Crystal & Space group & System & Method & net spin moment [μB/atom] \\
\hline
vanadium selenide (VSe$_{2}$) & P6$_{3}$/mmc & two-dimensional (2D) nanosheet, 1 layer & rVV10 & 0.24 \\
BiMnSe3 & P21/m & (010) surface, 7.3 Å film & GGA-PBEsol & 0.58 \\